Simulation summary

compound, symmetry, method, result
tetragonal Rb6Zn4Sn5S17, "I-4m2, #119", r²SCAN+rVV10, closest Zn–S contact distance 2.32 Å; closest Sn–S contact distance 2.38 Å; closest Rb–S contact distance 3.22 Å
tetragonal La5PTe4, "I4/mmm, #139", r²SCAN+rVV10, closest La–P contact distance 2.89 Å; closest La–Te contact distance 3.20 Å
ZnGaAl5, P4/mmm, DFT (r2SCAN), closest Zn–Al contact distance 2.62 Å; closest Ga–Al contact distance 2.80 Å
orthorhombic Ni2Pd5Al, "Pbam, #55", DFT (r2SCAN), closest Pd–Al contact distance 2.52 Å; closest Ni–Pd contact distance 2.58 Å
EuZnCl4, I41/a, r²SCAN+rVV10, closest Zn–Cl contact distance 2.28 Å; closest Eu–Cl contact distance 2.93 Å
triclinic RbAg2IrCl8, "P-1, #2", r²SCAN+rVV10, closest Ir–Cl contact distance 2.32 Å; closest Ag–Cl contact distance 2.47 Å; closest Rb–Cl contact distance 3.24 Å
monoclinic Au5Ge2, "C2/c, #15", DFT (r2SCAN), closest Au–Ge contact distance 2.53 Å
rhombohedral Ba2RhCuGa6, "R-3m, #166", DFT (r2SCAN), closest Rh–Ga contact distance 2.45 Å; closest Cu–Ga contact distance 2.53 Å; closest Ba–Ga contact distance 3.51 Å
rhombohedral Sc4Ru2RhGa, "R-3m, #166", DFT (r2SCAN), closest Sc–Rh contact distance 2.74 Å; closest Sc–Ru contact distance 2.76 Å; closest Sc–Ga contact distance 2.82 Å
orthorhombic Sr6AgAu5, "Cmmm, #65", DFT (r2SCAN), closest Sr–Au contact distance 3.27 Å; closest Sr–Ag contact distance 3.33 Å
tetragonal Fr2Rb2OAt2, "I4/mmm, #139", r²SCAN+rVV10, closest Fr–O contact distance 2.82 Å; closest Rb–O contact distance 2.86 Å; closest Rb–At contact distance 3.86 Å
cubic ZrPdCuIn, "F-43m, #216", DFT (r2SCAN), closest Pd–In contact distance 2.81 Å; closest Zr–Cu contact distance 2.81 Å
monoclinic K2LaPuS4, "P2/m, #10", r²SCAN+rVV10, closest Pu–S contact distance 2.82 Å; closest La–S contact distance 2.89 Å; closest K–S contact distance 3.18 Å
orthorhombic SrLaSn2, "Pmc2_1, #26", DFT (r2SCAN), smallest tin–tin separation d_min 2.97 Å; closest Sr–Sn contact distance 3.32 Å; closest La–Sn contact distance 3.38 Å
triclinic YInSn2Cl8, "P-1, #2", r²SCAN+rVV10, closest Sn–Cl contact distance 2.53 Å; closest Y–Cl contact distance 2.62 Å; closest In–Cl contact distance 3.09 Å
cubic Cs2LiSbCl6, "Fm-3m, #225", r²SCAN+rVV10, closest Li–Cl contact distance 2.56 Å; closest Sb–Cl contact distance 2.64 Å; closest Cs–Cl contact distance 3.68 Å